tetragonal TaNb₂Cd₂ (I4/mmm) | GGA-PBEsol | cell volume per atom 18.7 Å³ per atom
Pb3O4 (P42/mbc), Ir substituting for Pb (6-fold site), 1 in 12 | r2SCAN+rVV10 | ΔE_sub 0.63 eV
(001)-oriented monoclinic Ni₆AuZn₅ surface (P2/m), 12.5 Å film | r2SCAN+rVV10 (remark: doubtful: the cells may differ in a second way, such as a distortion that only some of them made, so their differences needn't come from the stated change) | E_surf 2.01 J/m²
(010)-oriented orthorhombic Ca₄AgCuN₂ surface (Amm2), 3.5 Å film | HISS (remark: doubtful: it includes the strain energy of another functional's geometry) | E_surf 0.86 J/m²
SrMgAg2In2 (P-3m1) | GGA-PBEsol (remark: without LO-TO splitting) | highest phonon wavenumber at q = 0 (without LO–TO splitting) 188 cm^-1
orthorhombic Zn₄As₂Se (Cmcm), Ge(As) (6-fold site), 1 in 8 | GGA-PBEsol | theoretical electronic gap between occupied and empty levels 0.000 eV
K2HgTe2 (C2/m), (001) surface, 8.4 Å film | GGA-PBEsol | theoretical lowest direct bandgap 1.910 eV
rhombohedral CdNiC₂O₆ (R3̄), neutral V(C), 40-atom cell | r²SCAN (remark: doubtful: the run may have ended in a false, metastable or unconverged electronic or spin state) | net spin magnetic moment per cell 11.99 Bohr magnetons | largest local spin magnetic moment μ_spin 1.876 Bohr magnetons
(100)-oriented orthorhombic antimony oxysulfide surface (Cmc2₁), 5.8 Å film | HSE | average nearest-neighbor distance 2.178 Å | z_max − z_min of the slab's atomic positions 4.309 Å | min. internuclear distance 1.913 Å
monoclinic Zn₂GeSi₂O₈ (C2/m), neutral Si(Zn), 39-atom cell | WC | theoretical largest energy gap near the Fermi level 1.901 eV | theoretical electronic gap between occupied and empty levels 1.084 eV
(112̄0)-oriented rhombohedral tin carbide surface (R3̄m), 3.5 Å film | GGA-PBEsol | workfunction 3.74 eV
orthorhombic HfZrNi₄Cu₆ (Immm) | r²SCAN | heat of formation -0.17 eV per atom